Simulation summary

LAK with a full core hole on r²SCAN geometries predicts that an O atom (neighbours Zn at 2.02 Å (which has 4 O), In at 2.07 Å (6 O), Zn at 2.10 Å (5 O), In at 2.12 Å (5 O)) in melt-quenched amorphous InGaZnO4 (quench rate 3 K/ps) (quenched structure 6, no defects, broadening of 1 eV, energy axis shifted so the ZnO peak matches experiment) (remark: not checked against measurements; a learned potential made the glass) has an absolute height of the 1st of 3 peaks in the oxygen K-edge absorption spectrum of 0.81 Mb, an absolute height of the 2nd of 3 peaks in the oxygen K-edge absorption spectrum of 0.54 Mb and a photoabsorption cross-section σ at the 3rd of 3 O K-edge peaks of 0.79 Mb.
r²SCAN with a full core hole predicts that an O atom (neighbours Ga at 1.97 Å (which has 5 O), In at 2.15 Å (5 O), Ga at 2.15 Å (6 O), In at 2.28 Å (6 O)) in a-InGaO (In:Ga = 1:2) (quenched structure 1, no defects, broadening of 1 eV, energy axis shifted so the ZnO peak matches experiment) (remark: not checked against measurements; a learned potential made the glass) has an absolute height of the 1st of 4 peaks in the oxygen K-edge absorption spectrum of 1.01 Mb, an absolute height of the 2nd of 4 peaks in the oxygen K-edge absorption spectrum of 1.04 Mb, a photoabsorption cross-section σ at the 3rd of 4 O K-edge peaks of 0.62 Mb and an O K-edge NEXAFS peak height (absolute cross section, 4th of 4 peaks) of 0.52 Mb.
LAK with a full core hole on r²SCAN geometries predicts that an O atom (neighbours Zn at 1.91 Å (which has 4 O), Ga at 1.91 Å (4 O), Zn at 1.96 Å (4 O), In at 2.26 Å (6 O); 2.78 Å from the defect) at an O vacancy (charge 0; the missing O was bonded to 2 In and 1 Zn; nearest metals In at 2.0 Å, Zn at 2.3 Å, In at 2.6 Å, Zn at 2.6 Å and In at 3.0 Å) in a-InGaZnO (In:Ga:Zn = 2:1:3) (1 eV line broadening, absolute energy scale set by the measured peak of ZnO) (remark: not checked against measurements; a learned potential made the glass; it may ionize in a larger cell) has an absolute height of the 1st of 3 peaks in the oxygen K-edge absorption spectrum of 1.00 Mb, an absolute height of the 2nd of 3 peaks in the oxygen K-edge absorption spectrum of 1.02 Mb and a photoabsorption cross-section σ at the 3rd of 3 O K-edge peaks of 0.41 Mb.
r²SCAN with a full core hole gives an O atom (neighbours Ga at 1.91 Å (which has 4 O), Ga at 1.92 Å (4 O), Zn at 1.98 Å (4 O), Zn at 2.25 Å (4 O)) in a-GaZnO (Ga:Zn = 1:1) (quenched structure 2, no defects, broadening of 1 eV, energy axis shifted so the ZnO peak matches experiment) (remark: not checked against measurements; a learned potential made the glass) an absorption cross-section at the only O K-edge peak of 1.38 Mb.